* Ta(CH₃)₃Cl₂* dissociation to Ta(CH₃)₂Cl₂* and CH₃* on the Si-terminated TaSi₂(101̄2) surface at a precoverage of 7.9 Cl nm⁻², supercell area of 1.53 nm²: rev-vdW-DF2 (remark: the surface itself rearranges; counts from the reactant's rearranged layer; the top may be too high, as its layer is in a higher form than the reactant's; may include a further rebuilding of the surface; DFT didn't follow the whole path) tantalum-carbon distance in the activated complex (bond being broken) 2.29 angstrom, abs(ν_imag) at the TS, rigid slab 28 cm-1, q_Bader(ads) at the TS 0.19 e, zero-point energy correction to the forward activation energy 0.01 eV